Computed values

Task: estimate the r2SCAN+rVV10 result for the reaction Sn* + F* + HCOOH(g) → Sn(HCOO)* + HF(g) at a top Sn atom (originally bonded to 6 F) on (001) surface of SnF4 (A = 1.65 nm² per surface cell) (remark: not checked against measurements).
Answer: energy of reaction for ligand uptake 0.00 eV

Q: What does r2SCAN-D4//ωB97X-D3(BJ) give for the gas-phase dissociation TiCl2(NEtMe) → TiCl(NEtMe) + Cl (remark: not checked against measurements)?
A: The energy required to break the bond at T = 0 K is 4.97 eV.

Q: What does scalar-relativistic PBE0 give for an isolated pair of neutral Ca and Xe atoms (lowest electronic state found, relative to the separate atoms) (remark: not checked against measurements)?
A: The E_int at R = 0.6 Å is 1054.0 eV, the E_int at R = 0.7 Å is 635.7 eV, the E_int at R = 0.8 Å is 411.3 eV, the E_int at R = 0.9 Å is 280.0 eV, the E_int at R = 1 Å is 195.6 eV and the E_int at R = 1.1 Å is 136.9 eV.

Q: What does DFT (PBEsol) give for layered hexagonal (held flat) AlN with Lu on 50% of the cation sites (stress-free, one quasi-random Al24Lu24N48 cell) (remark: not checked against measurements)?
A: The energy difference from the wurtzite phase, E − E_wurtzite is 81.7 meV per formula unit.

Task: estimate the ωB97M-V/SMD//B3LYP-D4 result for aqueous-phase Si–O bond cleavage by H2O, aided by H3PO4, in the SiO_xN_y model cluster Si(NHSiH3)2(OH)-OSiH3 (explicit solvation by 3 further H2O, 1 mol dm⁻³ etchant, by an associative mechanism) (remark: this method missed its lab check).
Answer: gas-phase electronic energy component of the Gibbs free energy of activation at 25 °C -33.5 kJ/mol, continuum solvation contribution to the Gibbs energy of activation at 25 °C 18.4 kJ/mol, ZPE correction to the activation free energy at 25 °C 15.5 kJ/mol, thermal enthalpy contribution to ΔG‡ at 25 °C -5.3 kJ/mol and entropic contribution (−TΔS‡) to the Gibbs free energy of activation at 25 °C 70.1 kJ/mol

Task: estimate the r2SCAN+rVV10 result for La-doped tetragonal (P42/nmc) ZrO2 with La on 18.8% of cation sites and compensating vacancies on 4.69% of O sites (stress-free, Zr26La6O61 SQS supercell, one configuration) (remark: the tetragonal cell is distorted, and is tetragonal only on average; nearer to cubic than to tetragonal).
Answer: average transverse effective charge Z*T of La 4.24 e, average transverse effective charge Z*T of Zr 5.38 e and average transverse effective charge Z*T of O -2.71 e

Task: estimate the transition-state theory on optB88-vdW//r2SCAN+rVV10 result for the reaction RuCp2 → C10H9Ru* + H* (by C-H scission; RuCp2 = bis(cyclopentadienyl)ruthenium) on clean (0001) surface of ruthenium (surface cell area 1.01 nm², p = 10 Pa) (remark: r2SCAN+rVV10 missed its lab check on sticking probabilities; a higher saddle may lie on the way; assumes that the H is carried off; crowded by its periodic images; the adsorbed molecule has a nearly broken bond).
Answer: log10 of the net rate per site in s⁻¹ at 150 °C, for this reaction in the absence of competing ones 4.2, log10 of the net rate per site in s⁻¹ at 250 °C, for this reaction in the absence of competing ones 4.2, log10 of the net rate per site in s⁻¹ at 350 °C, for this reaction in the absence of competing ones 4.1 and log10 of the net rate per site in s⁻¹ at 450 °C, for this reaction in the absence of competing ones 4.1

Task: estimate the DFT (r2SCAN) result for an O atom (bonded to 4 Zn; 3.89 Å from the defect) at an O vacancy (charge 0; the missing O was bonded to 2 In and 3 Zn; nearest metals Zn at 2.0 Å, In at 2.0 Å, Zn at 2.1 Å, In at 2.2 Å and Zn at 2.5 Å) in a-InZnO (In:Zn = 1:2) (remark: such values missed their lab check; a learned potential made the glass; it may ionize in a larger cell).
Answer: oxygen-17 quadrupolar coupling C_Q 2.52 MHz and electric-field-gradient (EFG) asymmetry η 0.26